Task: estimate the r2SCAN result for Cd4S3Se [No. 139] (+2% [100] uniaxial strain, lateral dimensions fixed).
Answer: E(ε) − E(0) 3.180 meV/atom and σ_uniaxial (tensile > 0) 2.328 GPa

Q: What does r2SCAN give for stannite CdCu2Se4Sn [No. 121] ((100) plane strained biaxially by -1.2%)?
A: The E(ε) − E(0) is 1.337 meV/atom and the mean in-plane normal stress in the tension-positive convention is -0.741 GPa.

Q: What does r2SCAN-L give for AsO6SbSc2 [No. 160] ((10-10) plane strained biaxially by +0.8%)?
A: The E(ε) − E(0) is 0.669 meV/atom and the mean in-plane normal stress in the tension-positive convention is 1.053 GPa.

Task: estimate the r2SCAN result for w-BN (+1.2% [11-20] uniaxial strain).
Answer: E(ε) − E(0) 2.333 meV/atom and σ_uniaxial (tensile > 0) 11.03 GPa

Task: estimate the vdW-DF3-opt1 result for Al5Mn [No. 189] ((0001) plane strained biaxially by +1.5%) (remark: doubtful).
Answer: E(ε) − E(0) 5.148 meV/atom

Task: estimate the MACE-MPA-0 (machine-learned potential) result for Ga2SeTe2 [No. 44] ((001) plane strained biaxially by +1%).
Answer: E(ε) − E(0) 1.049 meV/atom and mean in-plane normal stress in the tension-positive convention 0.538 GPa

Q: What does PET-OMat-S (machine-learned potential) give for K3P [No. 194] ((0001) plane strained biaxially by +3.6%)?
A: The E(ε) − E(0) is 9.137 meV/atom and the mean in-plane normal stress in the tension-positive convention is 1.033 GPa.

Q: What does LDA give for InN [No. 216] (+2% [110] uniaxial strain)?
A: The E(ε) − E(0) is 2.637 meV/atom and the σ_uniaxial (tensile > 0) is 2.905 GPa.